Computed values

PBEsol+DMFT run on CaRhCoP2 (I-4m2), at 12 GPa finished: largest long-lived d-shell local moment in the paramagnetic state = 0.325 Bohr magnetons, maximum equal-time d-shell moment = 1.384 Bohr magnetons, quasiparticle mass enhancement = 1.393
PBEsol+DMFT run on CuRbF6 (R-3), on the lattice of RbAuF6 finished: largest long-lived d-shell local moment in the paramagnetic state = 0.000 Bohr magnetons, maximum equal-time d-shell moment = 1.104 Bohr magnetons
PBEsol+DMFT run on MnS2 (P63mc), -2.4% biaxial strain in the (0001) plane finished: largest long-lived d-shell local moment in the paramagnetic state = 2.704 Bohr magnetons, maximum equal-time d-shell moment = 3.023 Bohr magnetons
PBEsol+DMFT run on MnCa2O3 (Immm) finished: largest long-lived d-shell local moment in the paramagnetic state = 4.856 Bohr magnetons, maximum equal-time d-shell moment = 4.870 Bohr magnetons